DFT results

At the r2SCAN level, a CuLuSi(11-20) slab (P63/mmc) (8.1 Å film) shows a work function of 3.91 eV.
At the PBEsol level, P on the S site (P_S) (site 2 of 5) in a sheet of Sn4ZrS10 (1 in 20) (remark: doubtful) shows a work function of 6.45 eV.